Computed values

At the DFT-r2SCAN level, cubic Sn2Dy2O7 [Fd-3m] shows a modulus of rigidity (G) of 104 GPa and an E-modulus of 264 GPa.
At the DFT-r2SCAN level, orthorhombic Al2TlRbO4 [Pbca] shows a modulus of rigidity (G) of 41 GPa and an E-modulus of 106 GPa.
At the DFT-r2SCAN level, tetragonal Pa2GeSi5 [P4/mmm] shows a modulus of rigidity (G) of 84 GPa and an E-modulus of 205 GPa.
According to r2SCAN+rVV10, tetragonal NbInBa2O6 [P4mm] has a modulus of rigidity (G) of 84 GPa and an E-modulus of 211 GPa.